{"compound": "ligand exchange [Ge(H₂O)₄]²⁺ + C₃H₂O₄²⁻ ⇄ [Ge(C₃H₂O₄)(H₂O)]⁰ + 3 H₂O in aqueous medium", "system": "ligand, in any protonation state: malonate", "method": "r2SCAN-D4/SMD//B3LYP-D4 with no outer waters", "remark": "the same calculation in ωB97M-V/SMD missed its lab check; the method's mean absolute error on like measurements is 10.1 log units", "log10 of the complex formation constant at 25 °C": 28.8}
{"compound": "solution-phase equilibrium CH₂N₅⁻ + [Bi(CH₃N₅)(OH)(H₂O)₅]²⁺ ⇌ [Bi(CH₃N₅)₂(OH)₂(H₂O)]⁺ + 3 H₂O (solvent: water)", "system": "ligand, in any protonation state: 5-aminotetrazolate", "method": "LC-ωPBE-D3(BJ)/SMD//B3LYP-D4 with no outer waters", "remark": "the same calculation in ωB97M-V/SMD missed its lab check; the method's mean absolute error on like measurements is 10.4 log units", "log10 of the complex formation constant at 25 °C": 11.3}
{"compound": "[CoI(H₂O)₅]⁺ + I⁻ ⇌ [CoI₂(H₂O)₄] + H₂O in water", "method": "ωB97M-V/C-PCM//B3LYP-D4 with no outer waters", "remark": "the same calculation in ωB97M-V/SMD missed its lab check", "log10 of the complex formation constant at 25 °C": 0.7}
{"compound": "reaction of [Pd(C₃H₄N₂)(H₂O)₃]²⁺ with C₃H₄N₂ in water to give [Pd(C₃H₄N₂)₂(H₂O)₂]²⁺ and H₂O", "system": "ligand, in any protonation state: pyrazole", "method": "ωB97M-V/SMD//B3LYP-D4 with 12 explicit outer waters plus a DLPNO-CCSD(T) correction found without them", "remark": "the same calculation in ωB97M-V/SMD missed its lab check; the method's mean absolute error on like measurements is 2.3 log units", "log10 of the complex formation constant at 25 °C": 10.1}
{"compound": "[Mn(H₂O)₆]³⁺(aq) + C₅H₇O₂⁻(aq) ⇌ [Mn(C₅H₇O₂)(H₂O)₄]²⁺(aq) + 2 H₂O", "system": "ligand, in any protonation state: acetylacetonate", "method": "ωB97M-V/C-PCM//B3LYP-D4 with no outer waters", "remark": "the same calculation in ωB97M-V/SMD missed its lab check", "log10 of the complex formation constant at 25 °C": 44.2}
{"compound": "the aqueous equilibrium [Bi(C3H4N2)(H2O)7]³⁺ + C3H4N2 ⇌ [Bi(C3H4N2)2(H2O)6]³⁺ + H2O", "system": "ligand, in any protonation state: pyrazole", "method": "r2SCAN-D4/SMD//B3LYP-D4 with 12 explicit outer waters", "remark": "the same calculation in ωB97M-V/SMD missed its lab check; the method's mean absolute error on like measurements is 2.9 log units", "log10 of the complex formation constant at 25 °C": 1.1}
{"compound": "inner-sphere complex formation in water ([Co(H₂O)₆]³⁺ + Br⁻ ⇌ [CoBr(H₂O)₅]²⁺ + H₂O)", "method": "ωB97M-V/SMD//B3LYP-D4 with no outer waters", "remark": "this method missed its lab check; the method's mean absolute error on like measurements is 9.3 log units; a species may have a lower form", "log10 of the complex formation constant at 25 °C": 11.3, "ΔG°_rxn(25 °C) [kJ mol⁻¹]": -64.7}
{"compound": "aqueous equilibrium [Y(SO4)(H2O)7]⁺ + SO4²⁻ ⇌ [Y(SO4)2(H2O)7]⁻", "system": "ligand, in any protonation state: sulfate", "method": "ωB97M-V/SMD//B3LYP-D4 with no outer waters", "remark": "this method missed its lab check; the method's mean absolute error on like measurements is 9.3 log units", "log10 of the complex formation constant at 25 °C": 5.4, "ΔG°_rxn(25 °C) [kJ mol⁻¹]": -30.8}
{"compound": "the aqueous equilibrium [Mn(NO3)(H2O)5]⁺ + NO3⁻ ⇌ [Mn(NO3)2(H2O)4] + H2O", "system": "ligand, in any protonation state: nitrate", "method": "PBE0-D3(BJ)/SMD//B3LYP-D4 with 12 explicit outer waters", "remark": "the same calculation in ωB97M-V/SMD missed its lab check; the method's mean absolute error on like measurements is 3.3 log units", "log10 of the complex formation constant at 25 °C": 2.7}
{"compound": "the aqueous equilibrium [Co(H2O)6]²⁺ + C7H5N2⁻ ⇌ [Co(C7H6N2)(OH)(H2O)3]⁺ + 2 H2O", "system": "ligand, in any protonation state: benzimidazole", "method": "PBE0-D3(BJ)/SMD//B3LYP-D4 with no outer waters", "remark": "the same calculation in ωB97M-V/SMD missed its lab check; the method's mean absolute error on like measurements is 10.0 log units", "log10 of the complex formation constant at 25 °C": 10.7}
{"compound": "the aqueous equilibrium [Rh(H2O)6]³⁺ + CH2N5⁻ ⇌ [Rh(CH3N5)(OH)(H2O)4]²⁺ + H2O", "system": "ligand, in any protonation state: 5-aminotetrazolate", "method": "ωB97M-V/SMD//B3LYP-D4 with 12 explicit outer waters plus a DLPNO-CCSD(T) correction found without them", "remark": "the same calculation in ωB97M-V/SMD missed its lab check; the method's mean absolute error on like measurements is 2.3 log units", "log10 of the complex formation constant at 25 °C": 12.5}
{"compound": "the aqueous equilibrium [Cu(H2O)6]²⁺ + C7H6N2 ⇌ [Cu(C7H6N2)(H2O)5]²⁺ + H2O", "system": "ligand, in any protonation state: benzimidazole", "method": "r2SCAN-D4/SMD//B3LYP-D4 with no outer waters", "remark": "the same calculation in ωB97M-V/SMD missed its lab check; the method's mean absolute error on like measurements is 10.1 log units", "log10 of the complex formation constant at 25 °C": 5.4}
{"compound": "aqueous equilibrium [Hg(C2O4)(H2O)3] + C2O4²⁻ ⇌ [Hg(C2O4)2(H2O)3]²⁻", "system": "ligand, in any protonation state: oxalate", "method": "ωB97M-V/SMD//B3LYP-D4 with 12 explicit outer waters", "remark": "this method missed its lab check; the method's mean absolute error on like measurements is 2.5 log units", "log10 of the complex formation constant at 25 °C": 2.4, "ΔG°_rxn(25 °C) [kJ mol⁻¹]": -13.6}
{"compound": "the aqueous equilibrium [Ag(C3H4N2)(OH)] + C3H3N2⁻ ⇌ [Ag(C3H3N2)2]⁻ + H2O", "system": "ligand, in any protonation state: imidazole", "method": "ωB97M-V/SMD//B3LYP-D4 with 12 explicit outer waters", "remark": "this method missed its lab check; the method's mean absolute error on like measurements is 2.5 log units", "log10 of the complex formation constant at 25 °C": 5.1, "ΔG°_rxn(25 °C) [kJ mol⁻¹]": -29.1}
{"compound": "ligand exchange [Ag(C₂H₇NO)(H₂O)]⁺ + C₂H₇NO → [Ag(C₂H₇NO)₂]⁺ + H₂O in water", "system": "ligand, in any protonation state: ethanolamine", "method": "ωB97M-V/C-PCM//B3LYP-D4 with no outer waters", "remark": "the same calculation in ωB97M-V/SMD missed its lab check", "log10 of the complex formation constant at 25 °C": 6.6}